We ran r2SCAN meta-GGA on BaAuSb (P63/mmc) and found that its net Bader charge of gold is -0.81 e.